First-principles data

## LiGe₃AsTe₅ (space group #8)
optB86b-vdW results
V/N: 26.4 A^3/atom

## Pt₃Bi₂S₂(1 0 0) (space group #199)
r2SCAN meta-GGA results
γ_surf: 0.65 J/m²

## Na₅TlF₈ (space group #82)
r²SCAN+rVV10 results
magnetization M: 0.00 μB per atom

## Ca₃N₂ (space group #164)
r2SCAN meta-GGA results
rigidity modulus: 28 GPa
Young's modulus: 73 GPa

## HfCu2Si2 (space group I4/mmm)
r2SCAN meta-GGA results
degree of elongation of the equilibrium particle shape: 1
flatness of the crystal's equilibrium form: 1.099
surface area fraction of the dominant form on the equilibrium crystal shape: 48 %
weighted surface energy γ̄ (Wulff shape): 1.28 J/m²
formation energy of a 5-nanometer particle: -0.249 eV atom⁻¹
degree of sphericity of the equilibrium crystal habit: 0.92

## CaRhCu (space group Pnma), (101) surface
RPBE results
DFT-RPBE adsorption energy Ead of molecularly adsorbed CO₂: -1.95 eV

## CoZn3 (space group P63/mmc)
r2SCAN meta-GGA results
mean energy for a set of vacant lattice sites: 0.83 eV

## Zr₄AlN₂ (space group #194)
r2SCAN meta-GGA results
heat of formation: -1.26 eV atom⁻¹

## Zr₂Co₃Ge₄ (space group #64), no spin
r2SCAN meta-GGA results
V/N: 14.4 A^3/atom

## TiMoN₂(10-10) (space group #194)
r2SCAN meta-GGA results
vacuum work function: 3.68 eV

## NaB₃ (space group #127), Rh on the Na site
r²SCAN, against HSE06's band edges results
donor energy level below the bottom of the conduction band: 1.44 eV
acceptor level position above Ev: 1.30 eV
trap depth of the deepest defect level, relative to the nearest band edge: 0.25 eV

## Nb2GeC MAX phase (space group P63/mmc)
r2SCAN meta-GGA results
rigidity modulus: 108 GPa
Young's modulus: 276 GPa

## SrCaTbBiO₆ (space group #2)
r²SCAN+rVV10 results
conduction-band density of states effective mass: 0.66 m_e
hole DOS mass: 5.14 m_e
closest approach in energy of the next band to the lowest conduction band in the vicinity of the CBM: 0.07 eV
lightest principal electron mass: 0.59 m_e
electron effective mass in the heaviest direction: 0.81 m_e
energy of the lowest opposite-spin conduction state above the conduction band minimum: 0.00 eV

## Fe₂CoGe(0 1 1) (space group #59)
r2SCAN meta-GGA results
γ_surf: 1.66 J/m²

## Y3ScO6 (space group Ia-3), As on O's site
the study of a defect (r²SCAN, along one configuration coordinate) results
full width at half maximum of the defect emission at room temperature: 0.61 eV
HR factor of the defect: 17.0

## La₅B₄N₉(1 1 1) (space group #57)
r2SCAN meta-GGA results
γ_surf: 1.28 J/m²

## La₃Pt₈Ga₃(1 1 0) (space group #58)
r²SCAN+rVV10 results
γ_surf: 1.35 J/m²

## Tb4PdZn3 (space group P4/mmm)
r2SCAN meta-GGA results
remark: 4f moments left out
magnetization M: 0.00 μB per atom

## Ti₅Si₃C(11-22) (space group #193)
r2SCAN meta-GGA results
vacuum work function: 3.80 eV

## PrPd₃S₄ (space group #223)
r2SCAN meta-GGA results
rigidity modulus: 36 GPa
Young's modulus: 96 GPa

## HgZn₂Se₃ (space group #44)
G₀W₀@r²SCAN (with r²SCAN's spin-orbit coupling added) results
calculated lowest direct G₀W₀ quasiparticle gap including SOC: 1.35 eV
calculated direct QP gap minus fundamental QP gap (G_0W_0, SOC included): 0.00 eV

## olivine LiScGeO₄(0 1 0)
r²SCAN+rVV10 results
remark: about 0.7 eV less on a face of like energy
electron affinity χ from a semilocal functional: 2.56 eV
semilocal ionization energy: 7.27 eV

## ilmenite ZnSnO₃
r²SCAN+rVV10 results
V/N: 11.3 A^3/atom

## PtIn₆Ge₂O₉ (space group #225)
evGW0 results
calculated energy gap: 2.96 eV

## MnAl₂Si (space group #194)
r2SCAN meta-GGA results
incompressibility: 132 GPa

## SiCCl₃F₃ (space group #14)
HSE06 hybrid DFT results
calculated energy gap: 6.49 eV

## CaNi10P6 (space group Pnma)
r2SCAN meta-GGA results
ρ_calc: 6.19 g/cm³
decomposition energy ΔEd (compound minus competing phases): 5 meV per atom
cohesion energy: 4.70 eV atom⁻¹
total DOS at the Fermi energy: 0.47 per eV per atom

## Cu₆TaO₈(1 0 1) (space group #97)
r2SCAN meta-GGA results
γ_surf: 0.58 J/m²

## ScSiO₃ (space group #162)
r2SCAN meta-GGA results
magnetization M: 0.00 μB per atom

## Ti₁₃Co₈Al₉ (space group #160)
r2SCAN meta-GGA results
remark: the magnetic order is undecided
magnetization M: 0.06 μB per atom

## SmTaN₂ (space group #62)
r2SCAN meta-GGA results
ρ_calc: 11.38 g/cm³
decomposition energy ΔEd (compound minus competing phases): -8 meV per atom
total DOS at the Fermi energy: 0.20 per eV per atom

## Sb₄Se₃S₃ (space group #26), H interstitial defect
r²SCAN+rVV10, against HSE06's band edges results
trap depth of the deepest defect level, relative to the nearest band edge: 0.39 eV
donor energy level below the bottom of the conduction band: 0.39 eV
acceptor level position above Ev: 1.11 eV
H⁺ interstitial formation energy at the valence band edge: 0.01 eV